First-principles data

Crystal  Symmetry  System  Method  Remark  Result
kesterite CZTSe  #82  interstitial H  r²SCAN with HSE06 band edges  -  trap level E_t − E_v (+/0) 0.77 eV; donor ionization energy (+/0) 0.01 eV
Cd3MgSe4  #215  Mg-site Li  r²SCAN+rVV10 with HSE06 band edges  further charges may be stable  acceptor ionization energy (0/-) 0.38 eV; trap depth E_c − E_t (0/-) 1.66 eV
bixbyite yttrium oxide  -  pair made of the O self-interstitial and Y-site Al  PBE0  -  trap level E_t − E_v (2+/0) 1.41 eV; trap level E_t − E_v (0/2-) 2.75 eV
Ra2B5O9I  Pnn2  B vacancy, site 4c at 0.26 0.99 0.13  DFT-HSE06  further charges may be stable  trap level E_t − E_v (2+/+) 0.45 eV; trap depth E_c − E_t (2+/+) 4.90 eV; trap level E_t − E_v (+/-) 1.70 eV; trap depth E_c − E_t (+/-) 3.64 eV; trap level E_t − E_v (-/3-) 3.07 eV; trap depth E_c − E_t (-/3-) 2.28 eV
F8Sc2Sr  #12  F self-interstitial  r²SCAN with HSE06 band edges  -  trap level E_t − E_v (+/0) 1.19 eV; donor ionization energy (+/0) 6.91 eV; acceptor ionization energy (0/-) 2.18 eV; trap depth E_c − E_t (0/-) 5.93 eV
Al2Ca3P4  #15  Al self-interstitial  DFT-HSE06  -  trap level E_t − E_v (3+/2+) 1.04 eV; trap depth E_c − E_t (3+/2+) 0.89 eV; trap level E_t − E_v (2+/+) 1.29 eV; trap depth E_c − E_t (2+/+) 0.64 eV; trap level E_t − E_v (+/0) 1.59 eV; donor ionization energy (+/0) 0.34 eV
antiperovskite Ca3SnO  Pm-3m  interstitial H  DD-RSH-CAM  -  trap level E_t − E_v (+/0) 0.19 eV; donor ionization energy (+/0) 0.00 eV
silver bismuth sulfide (AgBiS2)  #166  Ag self-interstitial  DFT-HSE06  -  trap level E_t − E_v (+/0) 1.11 eV; donor ionization energy (+/0) 0.00 eV
TbErAg2Se4  Cmm2  Se vacancy, site 4e at 0 0.3 0.28  DFT-HSE06  further charges may be stable; 4f levels left out  trap level E_t − E_v (2+/0) 0.79 eV; trap depth E_c − E_t (2+/0) 1.04 eV
IGZO (InGaZnO4)  #10  pair made of a Ga monovacancy and O-site N, an ordered alloy  DFT-HSE06  the host may rearrange around N_O–v_Ga(+1); the host may rearrange around N_O–v_Ga(0)  trap level E_t − E_v (+/0) 2.35 eV; donor ionization energy (+/0) 0.64 eV
Ba3N2Sb2Sr3  #194  Sr-site Li  r²SCAN+rVV10 with HSE06 band edges  -  acceptor ionization energy (0/-) 0.00 eV; trap depth E_c − E_t (0/-) 1.34 eV
As4Ba2Sr  #43  As monovacancy, site 16b at 0.09 0.33 1.0  DFT-HSE06  further charges may be stable  trap level E_t − E_v (+/0) 1.16 eV; donor ionization energy (+/0) 0.02 eV
fergusonite lanthanum niobate  -  La-site Mg  DD-RSH-CAM  -  trap level E_t − E_v (3+/2+) 1.07 eV; trap depth E_c − E_t (3+/2+) 5.51 eV
Hf3ZrO8  I-42m  Al on Zr's site  DFT-HSE06  -  trap level E_t − E_v (+/-) 1.55 eV; trap depth E_c − E_t (+/-) 4.63 eV
O8Pb2Ti3  #12  interstitial H  r²SCAN+rVV10 with HSE06 band edges  -  trap level E_t − E_v (+/-) 2.33 eV; trap depth E_c − E_t (+/-) 0.49 eV
YAG (YAG)  #230  Y-site Cu  DD-RSH-CAM  -  trap level E_t − E_v (-/2-) 5.98 eV; trap depth E_c − E_t (-/2-) 2.17 eV